Simulation summary

compound	symmetry	case	functional	result
stannite CuMn2InSe4	-	+0.5% uniaxial strain along [110]	r²SCAN+rVV10	mean atomic volume 24.3 Å³/atom
Tl2CuCl2Br2	I4/mmm	-	vdW-DF-cx	N(E) within ~0.2 eV of E_F 0.500 states/eV per atom